[r²SCAN] amorphous InGaZnO4, In atom (with a share of the trapped electrons; neighbours O at 2.13, 2.21, 2.32 and 2.35 Å; nearest metal Zn at 2.89 Å; 3.44 Å from the defect) at an O vacancy holding one H (charge -1; as H on metal; the missing O was bonded to 1 In, 1 Ga and 2 Zn; nearest metals Ga at 1.7 Å, Zn at 2.0 Å, Zn at 2.4 Å, In at 3.1 Å and Ga at 3.2 Å) (remark: a learned potential made the glass; it may ionize in a larger cell; metals trap two of the electrons, and in HSE06 such forms are almost never as stable as charge +1): ns(defect) − ns(no defect) within the same atom's sphere = 0.16